DFT results

the aqueous cleavage of the Si-O bond of Si(OH)2F-OSi(OH)3 (a cluster model of SiO2) by acid hydrolysis with H3O⁺, 6 further explicit waters, etchant at 1 mol/L, associative path / LC-ωPBE-D3(BJ)/SMD//B3LYP-D4 (remark: this method missed its lab check; probably too high, as the hydronium must stay beside the bond) / Gibbs energy change ΔG for forming the prereaction complex from the separated reactants at 25 °C 14.1 kJ/mol / Gibbs free energy of the first transition state (Si-O bond formation and H transfer) relative to the separated reactants at 25 °C 53.9 kJ/mol / G(first intermediate, adduct) − G(separated reactants) at 25 °C 49.8 kJ/mol / G(TS2) − G(separated reactants) for H transfer at 25 °C 57.4 kJ/mol / G(INT2, adduct) − G(separated reactants) at 25 °C 57.8 kJ/mol / ΔG‡ for Si-O bond cleavage via TS3 measured from the separated reactants at 25 °C 63.2 kJ/mol